Computed values

harmonic transition-state theory on optB88-vdW//rev-vdW-DF2 run on the reaction NH3* → NH2* + H* on Ru(0001) precovered with 9.8 CO per nm², 1.02 nm² cell (remark: the same calculation in rev-vdW-DF2 missed its lab check on clean surfaces' barriers) finished: log10 k_fwd (s⁻¹) at 200 °C = -2.9, log10 k_fwd (s⁻¹) at 300 °C = -0.1, log10 k_fwd (s⁻¹) at 400 °C = 1.9, 300 °C reverse rate constant per site at unit coverages, log10(k/s⁻¹) = 3.0
HSE06 run on Ti_Si defect near the polar-face SiO2/4H-SiC interface, in 4H-SiC, 1.3 Å from C-face SiO2/4H-SiC(000-1) interface 2, site coordinated by 4 C (remark: one site in one model; includes a wider rearrangement of the stack; not converged with the cell's size; its depth differs with its charge) finished: effective correlation energy U_eff at charge state -2 = 1.96 eV
rev-vdW-DF2 run on reaction Ru(Me-amd)2(CO)2* → Ru(CH3NC(CH3)NCH2)(Me-amd)(CO)2* + H* on Al-terminated RuAl(100) precovered with 1.9 CH3CH(CH2)CH3 per nm², 1.61 nm² cell, Me-amd: N,N'-dimethylacetamidinate (remark: this method missed its lab check on clean surfaces' barriers; any barrier to entering the layer is left out) finished: transition-state energy relative to the gas-phase reactant = -1.35 eV
HSE06-D3(BJ)//r2SCAN+rVV10 run on β-Si3N4(0001) with NH2 at 6.0 × 10¹⁴ cm⁻² and NH at 6.0 × 10¹⁴ cm⁻², reaction N-H* + LaCp3 → N-La(C5H5)2* + CpH (first ligand exchange), calculated in a cell of 1.50 square nanometers finished: theoretical thin-slab band gap with surface states for the starting surface = 4.14 eV, vacuum-referenced highest occupied level of the unreacted slab = -4.87 eV, E_LUMO of the slab vs. vacuum (before the step) = -0.73 eV, theoretical thin-slab band gap including surface states after the reaction and removal of any gaseous product = 4.25 eV, post-reaction HOMO level of the slab relative to E_vac (any gaseous by-product removed) = -5.48 eV, energy of the slab's lowest unoccupied state relative to the vacuum level after reaction and removal of any gas-phase product = -1.23 eV
r2SCAN run on amorphous Ga-Zn oxide (Ga:Zn = 5:1), O atom (bonded to 3 Ga; to 2 Ga and 1 Zn without the defect; 3.95 Å from the defect) at interstitial H (charge +1; as a hydroxyl; nearest metals Ga at 2.5 Å, Ga at 2.6 Å, Ga at 2.6 Å, Ga at 2.7 Å and Ga at 3.3 Å) (remark: not checked against measurements; a learned potential made the glass; includes a lasting rearrangement of the glass; without the cell's charged background, about 0.2 eV higher per unit of positive charge; with the core hole its sign may differ) finished: initial-state O 1s core-level shift (CLS) from the mean O binding energy in the defect-free film = 0.33 eV, initial-state chemical shift of the O 1s XPS binding energy from the same atom's defect-free value = 0.51 eV
harmonic transition-state theory on r2SCAN+rVV10//rev-vdW-DF2 run on Pt(111) surface reaction cyclo[CH(O)CH2CH2CHCHCH2CH2CH]* → 1,5-cyclooctadiene* + O*, cod: 1,5-cyclooctadiene (remark: the same calculation in rev-vdW-DF2 missed its lab check on barriers) finished: log10 k_fwd (s⁻¹) at 200 °C = 2.5, log10 k_fwd (s⁻¹) at 300 °C = 4.4, log10 k_fwd (s⁻¹) at 400 °C = 5.8, 300 °C reverse rate constant per site at unit coverages, log10(k/s⁻¹) = 1.0
harmonic transition-state theory on RPBE//rev-vdW-DF2 run on the reaction Pt(CH3)2(CO)2* → Pt(CH3)2(CO)* + CO* on Si-terminated PtSi(011) (axes b < a < c) precovered with 5.7 Cl per nm², 1.58 nm² cell (remark: may be too fast, as any rise to the separated fragments isn't counted) finished: log₁₀ of the reaction probability per gas-surface collision at 300 °C, without blocking by the layer = -20.4
HSE06 run on Si dangling bond (backed by two Si and one Ge) with added Cl near the interface of SiO2 on Si0.5Ge0.5(001) strained to Si, 0.8 Å deep in Si0.5Ge0.5, measured from interface 2 (remark: one site in one model; the site was built around H, so may be tight; a lower structure may be missing; not checked against measurements) finished: binding energy of Cl relative to a free Cl atom (positive if bound), charge state 0 before and after binding = 3.29 eV, energy cost of removing the bound Cl as a free atom with the Fermi energy at the valence band edge E_v of Si0.5Ge0.5 = 3.29 eV, binding energy relative to an isolated Cl atom with the Fermi level at midgap of Si0.5Ge0.5 (positive = bound) = 3.29 eV, E_bind(Cl) (isolated-atom reference, exothermic positive, E_F = E_CBM of Si0.5Ge0.5) = 2.96 eV
r2SCAN+rVV10//rev-vdW-DF2 run on loss of H from Ir(acac)* to give Ir(CH3C(O)CHC(CH2)O)* and H* on Ir(100), acac: acetylacetonate (remark: this method puts whole depositions too far uphill) finished: reaction energy E_rxn, non-interacting separate adsorbates = -0.65 eV
harmonic transition-state theory on optB88-vdW//rev-vdW-DF2 run on CH3CH2OH* → CH2CH2OH* + H* on Mo(110) precovered with 2.7 CH2CHCH2/nm², 1.12 nm² of surface per periodic cell (remark: the same calculation in rev-vdW-DF2 missed its lab check on clean surfaces' barriers) finished: log10 k_fwd (s⁻¹) at 200 °C = 5.7, log10 k_fwd (s⁻¹) at 300 °C = 6.9, log10 k_fwd (s⁻¹) at 400 °C = 7.7, 300 °C reverse rate constant per site at unit coverages, log10(k/s⁻¹) = 4.1
r2SCAN on HSE06 geometries run on monoclinic hafnium oxide, Sn_Hf–La_Hf center, charge 0, spin 1/2, about C1 symmetry, nucleus: Hf with 7 O at 2.02 to 2.30 Å, 2.16 Å from the atom with the most spin (remark: the isotropic part lacks core polarization) finished: isotropic component of the ¹⁷⁷Hf hyperfine tensor = -10.6 MHz, ¹⁷⁷Hf anisotropic hyperfine parameter b (A∥ = a + 2b) = 1.06 MHz
r2SCAN+rVV10 run on monoclinic (P21/c) ZrO2 with V on 3.12% of the cation sites and N on 1.56% of the anion sites, stress-free, one quasi-random Zr31VO63N cell (remark: not checked against measurements) finished: bulk modulus (Voigt–Reuss–Hill average) = 167 GPa, VRH shear modulus = 90 GPa